Simulation summary

Formula	Symmetry	System	Functional	Remark	Result
La3Nd2Sb3	P63/mcm	-	GGA-PBE	-	density 6.91 g/cm³; energy above competing phases 5 meV/atom; states at Fermi level 1.17 per eV per atom
LaFeH7	R3m	start: HSE06	G0W0 from HSE06	-	least direct gap by G0W0 from HSE06 3.64 eV; excess of the least direct gap over the band gap by G0W0 from HSE06 0.31 eV
CaH₂O₂	Pca2₁, #29	-	r2SCAN+rVV10	-	net moment 0.00 μB/atom
Sc₄ZnGa intermetallic	P-6m2, #187	-	r²SCAN	-	energy of formation -0.40 eV/atom
HSSc	P6₃/mmc, #194	-	DD-RSH-CAM	-	calculated band gap 1.94 eV
MnO₆SbSr₂	I4/m, #87	-	GGA-PBE	-	net moment 0.00 μB/atom
potassium gadolinium scandium sulfide KGdSc₄S₆	P-3m1, #164	-	r²SCAN	-	bulk modulus 79 GPa
holmium hafnium tantalum carbide HoHfTa₃C₅	Cm, #8	-	GGA-PBE	-	energy of formation -0.61 eV/atom
cesium calcium cadmium selenide Cs₄CaCdSe₄	Pban, #50	-	HSE	-	calculated band gap 3.08 eV
Pr2Br3Cl3	P-6	-	r2SCAN+rVV10	4f moments left out	net moment 0.00 μB/atom
Al₃AsO₆	P-3, #147	-	r2SCAN+rVV10	-	bulk modulus 81 GPa
CuGaO₅P	C2/c, #15	-	r2SCANh	-	energy of formation -1.94 eV/atom
orthorhombic CrO₃Y	-	-	r2SCAN+U with spin-orbit coupling	-	canting angle 1.60 °; weak moment per magnetic atom 0.081 μB
EuPtCd₂ intermetallic	Cmcm, #63	-	r²SCAN	-	shear modulus 26 GPa; Young's modulus 69 GPa
bismuth cobalt oxide BiCoO₃	Pnma, #62	without spin polarization	r2SCAN+U	-	density 9.61 g/cm³
cesium sodium thallium fluoride Cs₂NaTlF₆	Fm-3m, #225	-	HSEsol	-	calculated least direct gap 5.79 eV; calculated band gap with spin-orbit coupling 5.76 eV; density 5.66 g/cm³; energy above competing phases -33 meV/atom